transition-state theory on PBEsol predicts that a single Rh adatom at a B-type step on Rh(111) with 50% Sn in the edge row, at every other site (remark: the same calculation in r2SCAN+rVV10 missed its lab check on barriers; the adatom is metastable, as it's lower once it enters or rearranges the surface; the added element's arrangement is assumed) has a hopping rate per path along the step edge, at its foot, at 25 °C of 7.0 s⁻¹, a hopping rate per path along the step edge, at its foot, at 100 °C of 1400 s⁻¹, a hopping rate per path along the step edge, at its foot, at 250 °C of 570000 s⁻¹ and a hopping rate per path along the step edge, at its foot, at 400 °C of 1.6e+07 s⁻¹.
transition-state theory on RPBE with PBEsol's prefactor gives a single Ru adatom at an A-type step on Ru(0001) (remark: the same calculation in r2SCAN+rVV10 missed its lab check on barriers) a hopping rate per path along the step edge, at its foot, at 25 °C of 5.6e-06 s⁻¹, a hopping rate per path along the step edge, at its foot, at 100 °C of 0.024 s⁻¹, a hopping rate per path along the step edge, at its foot, at 250 °C of 320 s⁻¹ and a hopping rate per path along the step edge, at its foot, at 400 °C of 63000 s⁻¹.